Formula  Symmetry  Theory  Largest local moment [μB]  Saturation magnetisation μ_0M_s [T]  Energy of the lowest non-ferromagnetic order relative to the ferromagnetic state [meV per magnetic atom]
Cs4Mn3AsF15  P4/nmm  r2SCAN+U  4.28  0.00  -18